Cd2SiO4 (Fddd): theory against experiment

Bulk modulus. Calculations give 139 GPa with LDA, 109 GPa with PBE, 116 GPa with PBE0, Reuss's bound, as under hydrostatic pressure, 130 GPa with SCAN, 114 GPa with B3LYP, 123 GPa with HSE06, 110 GPa with revPBE+D3, Reuss's bound, as under hydrostatic pressure, 130 GPa with r2SCAN, 121 GPa with revTPSS, 92.4 GPa with RPBE, 101 GPa with PBE, Reuss's bound, as under hydrostatic pressure, 124 GPa with PBE0, 126 GPa with r²SCANh, Reuss's bound, as under hydrostatic pressure and 124 GPa with PBEsol. Measurements give 119.5 GPa (thenardite structure, high-pressure structure refinement).